a single Ru adatom at an A step (with a square microfacet), with In in every third site of its edge, of Ru(0001); transition-state theory on PBEsol (remark: the same calculation in r2SCAN+rVV10 missed its lab check on barriers; the adatom is metastable, as it's lower once it enters or rearranges the surface; the added element's arrangement is assumed); rate per path of hopping along the step's foot (25 °C): 6.6e-16 s⁻¹; rate per path of hopping along the step's foot (100 °C): 2.9e-10 s⁻¹; rate per path of hopping along the step's foot (250 °C): 0.00078 s⁻¹; rate per path of hopping along the step's foot (400 °C): 2.9 s⁻¹